Computed values

At the HSE06 (partly with r2SCAN force constants) + T-matrix and Boltzmann transport level, the point defect Zr(Si) in zinc-blende SiC (defect conc. 1E20/cm³, charge 0) (remark: the same calculation in r2SCAN missed its lab check; may not be converged in the phonon mesh; from a small supercell, whose images affect the defect strongly) shows a lattice thermal conductivity κL at room temperature in the mass-only approximation for defect scattering of 243 W/m·K and a phonon thermal conductivity at room temperature with defect-induced force-constant changes but no mass difference of 285 W/m·K.
According to harmonic transition-state theory on RPBE//rev-vdW-DF2, the elementary step HCO* → CO* + H* at the Co/Si-terminated (110) surface of CoSi2 (remark: the saddle is mainly another motion than the bond's breaking) has a 200 °C forward rate constant, log10(k/s⁻¹) of 7.6, a 300 °C forward rate constant, log10(k/s⁻¹) of 8.7, a 400 °C forward rate constant, log10(k/s⁻¹) of 9.4 and a log₁₀(k_−1/s⁻¹), reverse step, per site with θ = 1 for each reacting adsorbate, T = 300 °C of 1.0.
At the r2SCAN+rVV10//rev-vdW-DF2 level, SiOC(CH3)(CHC(CH3)(O)) on Ru(10-15) (remark: the same calculation in rev-vdW-DF2 missed its lab check) shows a formation energy w.r.t. CH4(g) + H2O(g) + SiH4(g) + H2(g) of 1.06 eV.
At the hybrid DFT (HSE06) level, the point defect S(F) in sellaite (MgF2) (remark: a lower state may be missing; a charge may not be stable; an unsure finite-size correction; the carriers may be the host's own; the host's gap may be too narrow; not checked against measurements) shows an ε(4+/5+) − Ev of 0.09 eV and an Ec − ε(4+/5+) of 9.37 eV.
At the transition-state theory on HSE06-D3(BJ)//r2SCAN+rVV10 level, the reaction N-H* + MoCp2H2 → N-MoH2(C5H5)* + CpH (MoCp2H2 = bis(cyclopentadienyl)dihydridomolybdenum) on amorphous Si3N4 with 4.3 NH2 and 4.3 NH per nm² (1.16 nm² cell, gas at 10 Pa) (remark: r2SCAN+rVV10 missed its lab check on sticking probabilities; its edge-sharing tetrahedra may be unusually reactive; one patch of a glass that a learned potential made; the slab has a lower form) shows a log10 of the net rate per site in s⁻¹ at 150 °C, ignoring competing reactions of -17.9, a log10 of the net rate per site in s⁻¹ at 250 °C, ignoring competing reactions of -14.8, a log10 of the net rate per site in s⁻¹ at 350 °C, ignoring competing reactions of -12.6 and a log10 of the net rate per site in s⁻¹ at 450 °C, ignoring competing reactions of -11.1.
At the DFT (r2SCAN) level, the (Al(Ga) + H(i)) complex in GaN (q = +1, point group Cs) shows a H–N bond length at the defect of 1.011 Å, a mean separation of the defect's aluminum atom from 4 neighbouring nitrogen atoms of 1.885 Å and a net spin magnetic moment of 0 μ_B.
According to DFT (PBEsol), fcc Rh symmetric tilt Σ5 (310)/[001] GB with F solute (one impurity atom per 0.91 nm²) (remark: the same calculation in r2SCAN missed its lab check) has a segregation energy at the preferred site with respect to the substitutional position in bulk Rh (negative = exothermic) of -1.56 eV.
At the ωB97M-V with measured sublimation enthalpies and rev-vdW-DF2's formation energy of the solid level, the reaction Ni(acac)2(g) + 4 SiH3Cl(g) → NiSi2(s) + 2 SiCl2(g) + 3 C2H2(g) + 4 CO(g) + 10 H2(g) (acac: acetylacetonate) (remark: this method missed its lab check) shows a change in enthalpy on reaction, ΔH, at 298 K of 11.91 eV.
According to ωB97M-V//ωB97X-D3(BJ), OH⁻ loss from ZrF(OH)⁻ to form ZrF in the gas phase (remark: not checked against measurements; a ground state's spin is unsure) has a fragmentation energy at 0 K of 4.57 eV.
According to r2SCAN with semicore states, a Zn atom (bonded to 4 O at 1.94 to 2.11 Å) in amorphous In-Zn-O with In:Zn = 1:2 (no defects, quench #2) (remark: such values missed their lab check; a learned potential made the glass) has a ⁶⁷Zn C_Q of 35.4 MHz.
At the r2SCAN+rVV10 level, the reaction Si-CH3 + HCl → Si-Cl + CH4 of one molecule with one Si-CH3 bond in organosilicate glass (SiCOH) with CH3/Si = 1 (Si22C22O33H66 model) (at one 1.85 Å bond picked for a low transition state, with the attacked Si bonded to 2 O and 2 C, and the leaving C to 3 H and 1 Si at angles of 111°, 111° and 113° to the bond, before the molecule comes) (remark: the glass is a bond-switching model) shows a Bader atomic charge Q of the attacked silicon centre of 3.04 e and a Bader effective charge of the departing C atom of -0.73 e.
At the RPBE on r2SCAN+rVV10 geometries level, clean Cu(110) shows a vacuum work function of 4.26 eV.